Calculated properties

- La6Ag5In (Cmmm): r2SCAN closest La–Ag contact distance 3.25 Å, closest La–In contact distance 3.37 Å